SrCuIn3 (I4mm) / SevenNet-0 (machine-learned potential) / elastic tensor component C44: 9.59 GPa / polycrystalline Poisson's ratio ν (Hill average): 0.386 / longitudinal acoustic velocity (polycrystalline average): 2.904 km s⁻¹ / transverse wave speed c_T in a polycrystalline solid: 1.253 km s⁻¹ / Debye temperature from elastic constants: 142.9 K
CuPo (F-43m) / PBEsol / elastic tensor component C44: 6.64 GPa / polycrystalline Poisson's ratio ν (Hill average): 0.469 / longitudinal acoustic velocity (polycrystalline average): 2.708 km s⁻¹ / transverse wave speed c_T in a polycrystalline solid: 0.654 km s⁻¹ / Debye temperature from elastic constants: 74.25 K